Calculated properties

Task: estimate the r2SCAN on HSE06 geometries result for the complex formed by Ga incorporated on the Sn sublattice and Sb incorporated on the Sn sublattice (Ga_{Sn}–Sb_{Sn}) in rutile tin dioxide (charge +1, spin 1/2, about Cs symmetry, nucleus: Sn with 6 O at 2.07 Å, 4.66 Å from the atom with the most spin).
Answer: atomic spin population (Voronoi partitioning) -0.001 electrons

Q: What does B3LYP-D4/C-PCM give for the aqueous cleavage of the Si-Si bond of Si(OH)-Si at a corner of a ten-atom cage cut from silicon and capped with H, as on a (111) face (a cluster model of silicon) by water (helped by NH3) (3 additional explicit water molecules, 1 M etchant, direct pathway without adduct formation) (remark: this method missed its lab check)?
A: The Gibbs free energy at 25 °C of the upper point relative to the lower point (points taken from the ωB97M-V barrier) is 76.9 kJ/mol.

Task: estimate the r2SCAN meta-GGA result for an O atom (bonded to 2 Ga and 1 Zn; to 1 In, 2 Ga and 1 Zn without the defect; 1.48 Å from the defect) at an O vacancy (charge +2; the missing O was bonded to 1 In, 1 Ga and 2 Zn; nearest metals Zn at 1.5 Å, Ga at 2.3 Å, In at 2.4 Å, Ga at 3.2 Å and Zn at 3.3 Å) in InGaZnO4 in a low-density amorphous state at 5.53 g/cm³ (remark: such values missed their lab check; a learned potential made the glass).
Answer: C_Q(¹⁷O) 4.70 MHz and quadrupole asymmetry parameter η 0.50

Task: estimate the r2SCAN+rVV10 result for a vacuum-separated ZrO2 (-111) slab containing 6 cation layers and constructed from the monoclinic structure (space group P21/c) (bare slab, 1 Zn_Zr + 1 V_O per 44 Å² cell, Zn in the 2nd cation layer) (remark: not checked against measurements; the k-mesh can miss a band edge).
Answer: vacuum level on the side nearer the dopants minus the valence band edge energy 6.81 eV, energy from the valence band maximum to the vacuum level at the far face 6.84 eV, depth of the conduction band minimum below the vacuum level of the face near the dopants 2.88 eV, E_EA at the face opposite the dopant side 2.90 eV and calculated VBM–CBM gap (counting any surface states) 3.93 eV

Task: estimate the r2SCAN with a full core hole result for an O atom (neighbours In at 2.06 Å (which has 5 O), In at 2.08 Å (5 O), In at 2.08 Å (5 O); 2.52 Å from the defect) at an O vacancy (charge +2; the missing O was bonded to 4 In; nearest metals In at 2.4 Å, In at 2.4 Å, In at 2.4 Å, In at 2.5 Å and In at 3.1 Å) in am-In2O3 (1 eV broadening applied, energy calibrant: measured ZnO peak) (remark: not checked against measurements; a learned potential made the glass).
Answer: peak absorption cross section at the oxygen K edge (1st peak out of 5) 0.97 Mb, O K-edge XAS peak cross-section (peak 2 of 5) 0.53 Mb, absolute height of the 3rd of 5 oxygen K-edge absorption peaks 0.51 Mb, O K-edge XAS intensity at the top of peak 4 of 5 (as a cross section) 0.57 Mb and O K-edge XAS intensity at the top of peak 5 of 5 (as a cross section) 0.52 Mb

Task: estimate the r2SCAN meta-GGA result for cleavage through a sheet of Cr on Ir sites in the (111) plane of Ir (space group Fm-3m) (3.91 Cr per nm² or 1 per 4 primitive cells of the plane, neutral cell, cut between atomic planes 2.22 Å apart) (remark: r2SCAN probably overstates the clean faces' magnetism).
Answer: energy per unit area to pull the two half-crystals rigidly apart by 0.25 Å 0.553 J/m², energy per unit area to pull the two half-crystals rigidly apart by 0.45 Å 1.361 J/m², energy per unit area to pull the two half-crystals rigidly apart by 0.65 Å 2.189 J/m², energy per unit area to pull the two half-crystals rigidly apart by 0.9 Å 3.082 J/m², energy per unit area to pull the two half-crystals rigidly apart by 1.4 Å 4.264 J/m² and energy per unit area to pull the two half-crystals rigidly apart by 2.2 Å 5.023 J/m²

Q: What does LAK with a full core hole on r2SCAN geometries give for an O atom (of a hydroxyl; neighbours Ga at 1.85 Å (which has 4 O), In at 2.11 Å (5 O); H at 1.020 Å; 1.02 Å from the defect) at interstitial H (charge +1; as a hydroxyl; nearest metals In at 2.4 Å, Ga at 2.5 Å, Ga at 2.6 Å, Ga at 2.8 Å and Ga at 3.0 Å) in amorphous oxide with a metal composition of In:Ga:Zn = 1:4:1 (1 eV broadening applied, energy calibrant: measured ZnO peak) (remark: not checked against measurements; a learned potential made the glass)?
A: The peak absorption cross section at the oxygen K edge (1st peak out of 3) is 0.96 Mb, the O K-edge XAS peak cross-section (peak 2 of 3) is 1.59 Mb and the absolute height of the 3rd of 3 oxygen K-edge absorption peaks is 0.68 Mb.

Task: estimate the DFT (PBEsol) result for Au diffusion along the Σ11 (113)[1-10] symmetric tilt grain boundary in fcc Rh (remark: the same calculation in r2SCAN missed its lab check).
Answer: Au_Rh–V_Rh pair migration barrier along [1-10] 1.24 eV and Au_Rh–V_Rh pair migration barrier along [33-2] 2.16 eV

Task: estimate the HISS result for Ag on Zn's site next to a vacancy of Zn in wurtzite ZnO (space group P63mc) (net spin 2 μB at charge +1 and 1 μB at charge 0) (remark: the spin is unsure; a lower electronic state was found; such values missed their lab check).
Answer: energy released on relaxing charge state +1 from the equilibrium geometry of charge state 0 to its own 0.93 eV, Huang–Rhys factor S for relaxation in charge state +1 from the geometry of charge state 0 35, effective phonon energy at charge +1, +1/0 configuration coordinate 23 meV, energy released on relaxing charge state 0 from the equilibrium geometry of charge state +1 to its own 1.08 eV, Huang–Rhys factor S for relaxation in charge state 0 from the geometry of charge state +1 35 and effective phonon energy at charge 0, +1/0 configuration coordinate 27 meV

Q: What does r2SCAN+rVV10 give for the reaction AlMe3 → AlMe2* + Me* (dissociative adsorption) on monolayer MoS2, with one top S in 16 missing (in-plane supercell area 1.40 nm²) (remark: not checked against measurements; the path was followed in a higher electronic state)?
A: The reaction energy ΔE, separated reactants → product is 0.50 eV.

Q: What does transition-state theory on r2SCAN+rVV10 give for a single aluminum adatom at the B-type step edge, with its triangular microfacet, on silver (111) (remark: this method missed its lab check on barriers; the adatom is metastable, as it's lower once it enters or rearranges the surface; the prefactor is assumed, and may be tenfold off; only a scale, as the barrier is under 3 kT)?
A: The exchange rate per path for step descent at 25 °C is 2.5e+12 s⁻¹, the exchange rate per path for step descent at 100 °C is 2.5e+12 s⁻¹, the exchange rate per path for step descent at 250 °C is 2.6e+12 s⁻¹ and the exchange rate per path for step descent at 400 °C is 2.6e+12 s⁻¹.

Task: estimate the RPBE ΔSCF on r2SCAN+rVV10 geometries result for a C atom (bonded to O and 2 C; one of 2 alike) of intact adsorbed acetylacetone (enol) on p(2×1)-O/Mo(110) (0.5 ML, threefold hollow) (surface coverage 0.89 nm⁻²) (remark: not checked against measurements; at best metastable, as a reacted form is lower).
Answer: core-level C 1s binding-energy shift (relative to C bonded to O and 2 C in gaseous Hacac, C-O 1.25 Å, C-C 1.43 to 1.50 Å, after adding the adsorbate-free surface's work function) -1.93 eV

Task: estimate the r2SCAN+rVV10 result for the etch step (*Ge)(*GeH)GeBr2 → the surface without it + GeBr2(g) (GeBr2 leaving; once the site has reacted with 1 HBr) on slab of Ge(110) whose top-layer atoms are each capped with one H (A_cell = 1.36 nm²) (remark: not checked against measurements).
Answer: energy of reaction to the adsorbed products, before desorption 0.05 eV

Task: estimate the RPBE on rescaled r2SCAN geometries result for S bound to the Ti vacancy in Ti5Si3 (pentatitanium trisilicide) (space group P6_3/mcm, hexagonal) (S at V_Ti, lowest-energy of the inequivalent Ti sites, CN = 5 Ti, E_f of V_Ti included, μ_S from H2S releasing H2, μ_Ti from pure Ti) (remark: not checked against measurements; a site further from the vacancy may bind it more).
Answer: energy of solution ΔE_sol (ZPE not included) 0.76 eV and zero-point-corrected dissolution energy (zero-point term from r²SCAN) 0.69 eV

Task: estimate the harmonic transition-state theory on r2SCAN+rVV10//rev-vdW-DF2 result for surface Si3H8 splitting into SiH3SiH2 and SiH3, all adsorbed, on Co/Si-terminated CoSi(100) precovered with 2.6 acac per nm² (1.56 nm² cell, acac: acetylacetonate) (remark: the same calculation in rev-vdW-DF2 missed its lab check on clean surfaces' barriers; the slab's lower magnetic state isn't used).
Answer: log10 of the site-normalized backward rate constant in s⁻¹ at unit coverages, 300 °C 7.0 and common logarithm of the reaction probability per surface collision from the gas phase at 300 °C, layer blocking not included -0.4

Task: estimate the G0W0@ωB97X-D3(BJ)//ωB97X-D3(BJ) result for gaseous Co(EtCp)2 (name: bis(ethylcyclopentadienyl)cobalt) (remark: not checked against measurements).
Answer: negative of the energy of occupied level 13 relative to vacuum, counted from the highest, degenerate levels grouped 10.2 eV, negative of the energy of occupied level 14 relative to vacuum, counted from the highest, degenerate levels grouped 12.0 eV, negative of the energy of occupied level 15 relative to vacuum, counted from the highest, degenerate levels grouped 12.1 eV, negative of the energy of occupied level 16 relative to vacuum, counted from the highest, degenerate levels grouped 12.5 eV, negative of the energy of occupied level 17 relative to vacuum, counted from the highest, degenerate levels grouped 12.9 eV and negative of the energy of occupied level 18 relative to vacuum, counted from the highest, degenerate levels grouped 13.0 eV

Q: What does r2SCAN+rVV10 give for initially bare Ta(110), after adsorbing 1.1 Cl per nm² (0.92 nm² cell)?
A: The mean Bader charge of added Cl bonded to 3 Ta is -0.72 e and the mean Cl-Ta bond length for added Cl bonded to 3 Ta is 2.598 Å.

Q: What does PBE0-D3(BJ)/SMD//B3LYP-D4 give for the aqueous cleavage of the Si-Sb bond of Si(OH)3-SbH2 (a cluster model of antimony-doped silicon) by HF (extra explicit waters: 3, etchant: 1 M, mechanism: associative, path: alternative to the lowest found) (remark: this method missed its lab check)?
A: The Gibbs free energy barrier at 25 °C (largest rise from the reactants or any preceding minimum) is 54.1 kJ/mol.

Task: estimate the r2SCAN meta-GGA result for N_{i} diffusion in W2C (ditungsten carbide) (space group P-31m, trigonal) (resting state: N_C + kicked-out C) (remark: not checked against measurements; the lowest interstitial has a host atom off its site, which may take a high barrier to reach; in the undisturbed crystal it would dissolve less, bind to vacancies more strongly and perhaps move faster; reaching this path from the most stable site may cost more).
Answer: diffusion barrier in the (001) plane without zero-point correction 0.99 eV and (001) in-plane migration barrier with zero-point correction 0.97 eV

Task: estimate the r2SCAN meta-GGA result for Mg in an interstitial position (Mg_{i}) in Ni3Si (trinickel silicide) (space group Pm-3m, cubic) (remark: not checked against measurements; it pushes an atom of Ni off its site).
Answer: solution energy of Mg relative to bulk Mg 4.17 eV

Task: estimate the r2SCAN meta-GGA result for O at an interstitial site in amorphous In-Ga oxide (In:Ga = 1:1 at. ratio) (site hosting a peroxo group at defect charge 0, one O having Ga and In neighbors at 2.00 and 2.16 Å respectively, its partner three In at 2.22, 2.34 and 2.53 Å) (remark: a learned potential made the glass; not checked against measurements, and a related check on crystals missed; a single hole may be bound too weakly; one site in one model; includes a lasting rearrangement of the glass).
Answer: correlation energy U -0.83 eV

Task: estimate the r2SCAN ΔSCF on HSE06 geometries result for an O atom (bonded to 1 Si at 1.62 Å and 1 Hf at 2.11 Å with an angle of 100°; 4.8 Å from the defect's centre; 0.8 Å into the amorphous SiO2 from the interface) at an O vacancy with 2 La in place of Hf and Zr beside it (charge -2; 0.8 Å into the orthorhombic Hf0.5Zr0.5O2 from the interface) in a stack of orthorhombic Hf0.5Zr0.5O2(100) on amorphous SiO2 (remark: atoms' shifts narrowly missed their lab check; one small model of the interface; the alloy is an ordered stand-in; includes this model's interface dipole).
Answer: O 1s XPS shift relative to the mean line of pristine orthorhombic Hf0.5Zr0.5O2 -0.28 eV

Q: What does HSE06 at r2SCAN's lattice give for interstitial O next to interstitial O in HfZrO4 (space group Pc) (polar orthorhombic phase, Hf and Zr in alternate (001) planes, charge 0, at a 3-fold site of O, C1 symmetry, local vibrational mode: the 2nd highest of 2, mainly a stretch of O-O) (remark: its lab check passed, but had no case like this; the structure may be metastable in r2SCAN)?
A: The harmonic vibrational wavenumber is 1041 cm⁻¹.

Q: What does r2SCAN meta-GGA give for ZnO (P63mc) with Ge on 2.78% of the Zn sites (1.2×10²¹ cm⁻³) (periodic array of neutral dopants, at the undoped r2SCAN lattice, site symmetry 3m, no spin-orbit coupling) (remark: not checked against measurements; another form is close in energy, and other methods may prefer it)?
A: The n/N_D is 2.